Formula  System  Method  Remark  Result
baddeleyite-type HfO₂  complex formed by substitutional Si on the Hf site and substitutional Sc on the Hf site (Si_Hf–Sc_Hf), charge 0, spin 1/2, about C1 symmetry, nucleus: Hf with 7 O at 2.02 to 2.33 Å, 3.54 Å from the atom with the most spin  r2SCAN on HSE06 geometries  a lower, rearranged state exists; the isotropic part lacks core polarization  isotropic ¹⁷⁷Hf hyperfine coupling a -10.9 MHz; axial ¹⁷⁷Hf hyperfine coupling b (A∥ = a + 2b) 0.65 MHz
a 5-atom Sn cluster on β-Si3N4(10-10) with 4.5 NH2 and 4.5 NH per nm²  unreacted with the surface  r2SCAN+rVV10  this method missed its lab check  energy of the heaped or upright form less the flat-lying form -1.15 eV
(0001) face of α-quartz SiO₂ bearing 9.7 geminal Si–OH per nm², after 2.8 HCl per nm² were added  one impact of a neutral 50 eV Ar atom, incident along the normal, on a line that passes 1.88 Å from Cl 2.1 Å above the top and 0.48 Å from H 0.6 Å above the top, slab at 0 K, depths below the host's highest atom, negative above it  r2SCAN molecular dynamics  the total energy wasn't well conserved; one trajectory, not a mean  gain in potential energy (at 26.5 fs) 9.00 eV; gain in potential energy (at 29.8 fs) 14.89 eV; gain in potential energy (at 52.6 fs) 20.45 eV; gain in potential energy (at 130.4 fs) 29.04 eV; gain in potential energy (at 243.5 fs) 19.48 eV; gain in potential energy (at 314.6 fs) 18.40 eV
H-terminated Si(110) (apart from the reaction site)  band of the Si-H stretch of SiH bonded to Si (one mode per cell) at the reacting site after the step Si2H5* → SiH* + SiH4(g) (at two bonded surface atoms (Si-Si2H5 and Si-H)), A_cell = 1.3 nm²  PBEsol  not checked against measurements; the product may have lower forms  infrared intensity (per cell, field normal to the surface) 1.8 km/mol
0.25 ML O(hcp)/Ru(0001)-(2×2)  surface Ru atom (bonded to 9 Ru, and to Cl and Si of the adsorbate; 1.2 Å below the adsorbate-free surface's top heavy atom) beside the adsorbed product of the step Si2Cl6 → SiCl3* + SiCl3* (SiCl3 = trichlorosilyl), adsorbed at a surface density of 0.99 × 10¹⁴ per cm²  r2SCAN ΔSCF on r2SCAN+rVV10 geometries  its lab check passed, but had no case like this; the product may have lower forms  core-level Ru 3d5/2 binding energy (from the Fermi level, calibrated to one measured line) 279.77 eV; core-level Ru 3d5/2 binding-energy shift (relative to the substrate's own line) -0.23 eV; initial-state part of the Ru 3d5/2 shift (relative to the substrate's own line) -0.18 eV; final-state (screening) part of the Ru 3d5/2 shift (relative to the substrate's own line) -0.05 eV
product complex for the gas-phase ligand-exchange reaction YCl₃ + SiH₂I₂ → YCl₂I + SiH₂ClI  spin multiplicity 1  ωB97X-D3(BJ)  -  Si-Cl distance (bond that the reaction forms) 2.07 Å; Si-Cl Mayer bond order (bond that the reaction forms) 1.06
fluorinated (-111)-oriented slab of monoclinic ZrO₂ with 18.0 × 10¹⁴ fluorine atoms per cm²  reaction Zr* + 4 F* + 4 Zn(C2H5)2(g) → Zr vacancy + Zr(C2H5)4(g) + 4 ZnF(C2H5)(g) at a top Zr atom (originally bonded to 6 F; already out on the surface, 6.4 Å from its lattice site), 1.33 nm² supercell with the surface rebuilt  RPBE//r2SCAN+rVV10  r2SCAN+rVV10 missed its lab check on which materials etch; the surface has many rebuilt forms, and lower ones may exist; the surface is metastable, as it has a lower form  overall reaction energy per atom removed 6.12 eV
breakdown of WO(C₆H₆) already adsorbed on tungsten (110) into WO* and C₆H₆*  -  rev-vdW-DF2  this method missed its lab check; an adsorbate's ring lies on the surface, and has nearly left its metal  activation barrier from the adsorbed reactant 0.91 eV